First-principles data

[rev-vdW-DF2] Ni-terminated δ-Ni2Si(100) with subsurface interstitial S, axes b < a < c, 1.9 S atoms/nm², most stable site 2.15 to 4.3 Å deep (remark: this method missed its lab check on pure metals; a host atom moved far off its site; metastable, as a structure with a displaced host atom lies over 1 eV lower): energy relative to S on the surface = 5.28 eV